Calculated properties

We ran optB88-vdW on trigonal Sn4NbZrS6Se6 in P3m1 (remark: doubtful: it includes the strain energy of another functional's geometry) and found that its enthalpy of mixing ΔH_mix from the P3m1 end members NbSn2S3Se3 and ZrSn2S3Se3 is 3.107 meV/atom.